Calculated properties

Formula; Space group; System; Method; Remark; Result
Hf₂Se₆Ti; No. 162; -; vdW-DF-cx; doubtful: it includes the strain energy of another functional's geometry; E_form -1.32 eV atom⁻¹
AlGa₂Zr; No. 119; -; r2SCAN+SOC; -; electronic DOS in a window of about ±0.4 eV centered on the Fermi energy 0.285 states/eV per atom
Mo2S3Te; P2/m; sheet, 2 layers; N12-SX; -; calculated electronic band gap 1.42 eV
ScAgZnAl; F-43m; Sn substituting for Al, 1 in 8; DFT (r2SCAN); -; electronic DOS in a window of about ±0.4 eV centered on the Fermi energy 0.324 states/eV per atom
HfIn₃Pd₄; No. 139; neutral Pd vacancy defect (VPd), vs. pure elements, 32 atoms/cell; hybrid DFT (HSE06); doubtful: it includes the strain energy of another functional's geometry; defect formation energy 1.67 eV
AuKRbSb; No. 11; substitutional Cs impurity at the Rb site (CsRb), site fraction 1/8; hybrid DFT (HSE06); -; "calculated widest DOS gap near the Fermi level EF 1.426 eV; calculated electronic gap between occupied and empty levels 1.426 eV"
Ag₅Bi₄LiSc₂; No. 12; -; PET-MAD-S 1.6 (machine-learned potential); -; E_form -0.23 eV atom⁻¹
Cu₂Hf₃Rh; -; (110) slab, ~9 Å thick ({110} of the parent cubic lattice); rev-vdW-DF2; -; electronic DOS in a window of about ±0.2 eV centered on the Fermi energy 0.899 states/eV per atom
Cu₂O₂S₂Sr₂Zn; No. 139; -; DFT-PBEsol; -; E_form -1.52 eV atom⁻¹
Ga₃RuY; No. 221; substitutional Al impurity at the Ga site (AlGa) (14-fold site), site fraction 1/18; r2SCAN+rVV10; -; substitution energy E_sub 0.29 eV
LaMgSn₂; No. 121; substitutional Y impurity at the La site (YLa) (12-fold site), site fraction 1/8; vdW-DF2; doubtful: it includes the strain energy of another functional's geometry; substitution energy E_sub 0.34 eV
Al₃Au₇La₂; No. 10; -; r2SCAN+SOC; -; electronic DOS in a window of about ±0.4 eV centered on the Fermi energy 0.438 states/eV per atom